formula & system & method & remark & result \\
\hline
Si(100) 2×1 with both atoms of every dimer bearing one H & etch step (*O)(*Si)(*SiH)SiH + HCl(g) → (*O)(*Si)SiHCl + *SiH2 (HCl breaking the Si-Si dimer bond; O inserted in one of its back bonds), 1.18 nm^2 surface supercell & RPBE//r2SCAN+rVV10 & not checked against measurements & reactant adsorption energy before reaction (negative means binding) 0.03 eV; reaction energy from the separated reactants to the product -0.72 eV \\
SiO$_{2}$(0001) (α-quartz, 9.7 geminal SiOH/nm²) & etch step (*O)2SiF2 + FNO(g) → (*O)SiF3 + *ONO (FNO breaking the Si-O back bond), supercell cross-section 1.44 nm² & HSE06-D3(BJ)//r2SCAN+rVV10 & not checked against measurements & E$_{ads}$ of the reactant (negative if bound) -0.32 eV; reaction energy from separated reactants to product 0.58 eV; energy change on forming the product from the separated reactants at the most favourable site identified 0.49 eV \\